Simulation summary

| crystal | case | functional | remark | result |
|---|---|---|---|---|
| bare Cu(100) | reaction Ru(EtCp)2 → C14H17Ru* + H* (by C-H scission; Ru(EtCp)2 = bis(ethylcyclopentadienyl)ruthenium), 1.01 nm² cell, gas at 10 Pa | transition-state theory on rev-vdW-DF2//r2SCAN+rVV10 | this method missed its lab check on sticking probabilities; assumes that the H is carried off; crowded by its periodic images | common logarithm of the net per-site reaction rate in s⁻¹ at 150 °C, competition from other reactions ignored -2.5; common logarithm of the net per-site reaction rate in s⁻¹ at 250 °C, competition from other reactions ignored -2.2; common logarithm of the net per-site reaction rate in s⁻¹ at 350 °C, competition from other reactions ignored -1.9; common logarithm of the net per-site reaction rate in s⁻¹ at 450 °C, competition from other reactions ignored -1.7 |
| a-HfO2 slab with 6.7 surface OH per nm² | reaction O-H* + ZnEt2 → O-ZnEt* + C2H6 (ZnEt2 = diethylzinc) at a full inhibitor layer of aniline (bound by aniline + OH* → C6H6N* + H2O; 4.2 per nm²), less one molecule per cell,, at a gas pressure of 10 Pa, in a 1.19 nm² simulation cell | transition-state theory on optB88-vdW//r2SCAN+rVV10 | not checked against measurements; one patch of a glass that a learned potential made; with estimated vibrations | common logarithm of the net per-site reaction rate in s⁻¹ at 150 °C, competition from other reactions ignored 0.6; common logarithm of the net per-site reaction rate in s⁻¹ at 250 °C, competition from other reactions ignored 0.3; common logarithm of the net per-site reaction rate in s⁻¹ at 350 °C, competition from other reactions ignored 0.1 |